{"compound": "α-quartz silica", "space_group": "P3₂21, no. 154", "system": "Sn_Si–F_O, charge 0, spin 1/2, about C1 symmetry, nucleus: O with 2 Si at 1.62 to 1.63 Å, 2.75 Å from the atom with the most spin", "method": "DD-PBE0 on HSE06 geometries", "isotropic ¹⁷O hyperfine coupling a [MHz]": -78.9, "axial ¹⁷O hyperfine coupling b (A∥ = a + 2b) [MHz]": -9.59, "quadrupole coupling eQVzz/h of ¹⁷O [MHz]": -5.43, "net spin on the atom (in its Voronoi cell) [electrons]": 0.088}
{"compound": "monoclinic hafnium oxide", "system": "Ruᵢ, charge +2, spin 1, about Ci symmetry, nucleus: O with 1 Ru at 2.00 Å and 3 Hf at 2.18 to 2.21 Å, 2.0 Å from the atom with the most spin, mean of 2 alike", "method": "PBEsol on HSE06 geometries", "remark": "the ground state is unsure", "isotropic ¹⁷O hyperfine coupling a [MHz]": -2.24, "axial ¹⁷O hyperfine coupling b (A∥ = a + 2b) [MHz]": -5.50, "quadrupole coupling eQVzz/h of ¹⁷O [MHz]": -3.16, "net spin on the atom (in its Voronoi cell) [electrons]": 0.080}
{"compound": "HZO (HfZrO₄)", "space_group": "Pc, no. 7", "system": "Ga_Hf, polar orthorhombic phase, Hf and Zr in alternate (001) planes, charge -2, spin 1/2, about C1 symmetry, nucleus: O with 1 Ga at 1.99 Å and 2 Zr at 2.01 to 2.13 Å, 1.99 Å from the atom with the most spin", "method": "r²SCAN on HSE06 geometries", "remark": "this charge is never the stable one; in a test radical the isotropic part was over 25% off the all-electron value", "isotropic ¹⁷O hyperfine coupling a [MHz]": -33.0, "axial ¹⁷O hyperfine coupling b (A∥ = a + 2b) [MHz]": -4.50}
{"compound": "alpha-alumina", "space_group": "R3̄c, no. 167", "system": "Hᵢ–F_O, charge +1, spin 1/2, about C1 symmetry, nucleus: O with 4 Al at 1.86 to 2.00 Å and 1 H at 2.00 Å, 2.0 Å from the atom with the most spin", "method": "DFT-HSE06", "remark": "this charge is never the stable one", "isotropic ¹⁷O hyperfine coupling a [MHz]": -48.3, "axial ¹⁷O hyperfine coupling b (A∥ = a + 2b) [MHz]": -12.2, "quadrupole coupling eQVzz/h of ¹⁷O [MHz]": 2.24, "field-gradient asymmetry η": 0.49, "net spin on the atom (in its Voronoi cell) [electrons]": 0.067, "net s spin on the atom (in its PAW sphere) [electrons]": 0.006}
{"compound": "IGZO (InGaZnO₄)", "space_group": "P2/m, no. 10", "system": "Zn_Ga–Mg_Zn, Ga and Zn ordered in rows, charge 0, spin 1/2, about C1 symmetry, nucleus: O with 1 Ga at 1.89 Å, 2 Zn at 1.99 Å and 1 Mg at 2.10 Å, 2.81 Å from the atom with the most spin", "method": "DFT-HSE06", "isotropic ¹⁷O hyperfine coupling a [MHz]": -4.17, "axial ¹⁷O hyperfine coupling b (A∥ = a + 2b) [MHz]": -5.37, "quadrupole coupling eQVzz/h of ¹⁷O [MHz]": 4.11, "field-gradient asymmetry η": 0.58, "net spin on the atom (in its Voronoi cell) [electrons]": 0.028, "net s spin on the atom (in its PAW sphere) [electrons]": 0.001}
{"compound": "anatase TiO2", "space_group": "I41/amd", "system": "N on O's site, charge 0, spin 1/2, about C2v symmetry, nucleus: O with 3 Ti at 1.92 to 1.99 Å, 3.12 Å from the atom with the most spin, mean of 2 alike", "method": "DFT-HSE06", "remark": "this charge is never the stable one", "isotropic ¹⁷O hyperfine coupling a [MHz]": -1.09, "axial ¹⁷O hyperfine coupling b (A∥ = a + 2b) [MHz]": -1.47, "net spin on the atom (in its Voronoi cell) [electrons]": 0.009, "net p spin on the atom (in its PAW sphere) [electrons]": 0.007}
{"compound": "wurtzite zinc oxide", "space_group": "P6₃mc, no. 186", "system": "N_O, charge 0, spin 1/2, about Cs symmetry, nucleus: O with 4 Zn at 1.98 to 1.99 Å, 3.14 Å from the atom with the most spin", "method": "DFT-HSE06", "remark": "its structure isn't quite that of the measured centre", "isotropic ¹⁷O hyperfine coupling a [MHz]": -12.2, "axial ¹⁷O hyperfine coupling b (A∥ = a + 2b) [MHz]": -8.07, "quadrupole coupling eQVzz/h of ¹⁷O [MHz]": -0.82, "field-gradient asymmetry η": 0.18, "net spin on the atom (in its Voronoi cell) [electrons]": 0.046, "net s spin on the atom (in its PAW sphere) [electrons]": 0.002}